First-principles data

compound	space group	system	method	remark	result
Σ5 (001) twist grain boundary in fcc Rh	-	-	PBEsol	not checked against measurements	work of separation of the interface 4.33 J m⁻²
HF-mediated Si–N bond scission in the SiCN model cluster Si(CH₂SiH₃)(OH)₂-NHSiH₃ in water	-	1 M etchant, 3 more waters treated explicitly, associative channel	PBE0-D3(BJ)/SMD//B3LYP-D4	this method missed its lab check; the change with temperature is unreliable; ωB97M-V's Si-N barriers are far below those from measured etch rates	per-bond log10 TST rate (rate in s⁻¹) for 1 M etchant at T = 80 °C 3.1
tetragonal (P42/nmc) HfO2 with In on 18.8% of the cation sites and compensating vacancies on 4.69% of the O sites	-	stress-free, one quasi-random Hf26In6O61 cell	r2SCAN+rVV10	this method missed its lab check; the tetragonal cell is distorted, and is tetragonal only on average	E − E_Pca2_1 -24.2 meV per formula unit
Mo3Al	Pm-3n	interstitial H	PBEsol	not checked against measurements	defect formation energy relative to the lowest-energy H site at the Mo-rich limit where a native defect becomes spontaneous 0.00 eV; defect formation energy relative to the lowest-energy H site at the Al-rich limit where a native defect becomes spontaneous 0.00 eV; relative formation energy of H (most stable site = 0) at chemical potentials midway between the two limits 0.00 eV